Computed values

Crystal; Space group; Case; experiment; Method; Remark; Result
PdTiZr; P4/nmm, tetragonal; (001) in-plane biaxial strain of -0.8%; -; EAM (force field); "doubtful: it relaxed to a cell whose proportions differ from the given one's by over 8%; without LO-TO splitting"; top optical phonon 236 cm-1
Al2AsIn2N3; Pm, monoclinic; (001) in-plane biaxial strain of -2%; -; r²SCAN+SOC; -; "density of states within about 0.2 eV of the Fermi level 0.112 states/eV per atom; energy relative to the unstrained cell 9.092 meV/atom; mean in-plane stress, positive in tension -4.859 GPa"
AuC2CuV4; P-6m2, hexagonal; -; -; PBEsol; -; energy of formation -0.36 eV/atom
Cs2S4SnTh; P2/m, monoclinic; -; -; r2SCAN; -; mean electron mass 0.68 m_e
Cs2Rb2AuIBr2; Cmmm; -; -; PBEsol; -; "shear modulus (Hill average) 5.44 GPa; Young's modulus (Hill average) 14.08 GPa; highest zone-centre vibration of the computed cell 80.84 cm⁻¹; energy of mixing from Cs2Rb2AuBr3 and Cs2Rb2AuI3 in the Cmmm structure 8.246 meV/atom; Poisson's ratio (Hill average) 0.295; longitudinal speed of sound in a polycrystal 2.112 km/s"
BN; Fmm2; at 2 GPa; "BN (hexagonal, P63/mmc) at ambient pressure: exciton binding energy = 130 meV; BN (zincblende, F-43m) at ambient pressure: refractive index = 2.117 (nominally at 540-590 nm)"; G0W0+BSE; -; "binding energy of the lowest direct exciton 0.689 eV; energy of the lowest bright exciton 5.848 eV; refractive index at 589 nm with excitons 2.132"
Rb2KAu3Bi2; R-3m; -; -; r2SCAN; without LO-TO splitting; top optical phonon 156 cm-1
Ag3Al6Zn; P-3m1, trigonal; -; -; r2SCAN; -; volume 16.2 Å³/atom
BGa3P4; Amm2, orthorhombic; -; -; GFN1-xTB (tight binding); -; lowest optical phonon at the zone centre (negative if imaginary) 70.10 cm⁻¹
ordered NbAs0.5P0.5; R3m, rhombohedral; -; -; MACE-MPA-0 (machine-learned potential); -; energy of formation -0.71 eV/atom
La2AgP2O; C2/m; -; -; optB88-vdW; doubtful: it includes the strain energy of another functional's geometry; energy of formation -1.83 eV/atom
BaNi2P4; Immm; -; -; PBEsol; -; phonon-limited resistivity at 300 K 23.2 μΩ cm
B19 PtV; Pmma, orthorhombic; +0.8% [010] uniaxial strain; -; MACE-MPA-0 (machine-learned potential); without LO-TO splitting; top optical phonon 215 cm-1
B2S6SnTi; R-3, rhombohedral; (0001) in-plane biaxial strain of +1%; -; HSEsol; -; "theoretical smallest direct gap 1.008 eV; energy relative to the unstrained cell 1.426 meV/atom; mean in-plane stress, positive in tension 1.181 GPa"
Ag5Li; Pmmm, orthorhombic; fixed Ag5Cu cell; -; GAM; -; density of states within about 0.2 eV of the Fermi level 0.294 states/eV per atom
Al4As6BIn; P3m1, trigonal; -; -; SevenNet-0 (machine-learned potential); -; volume 22.8 Å³/atom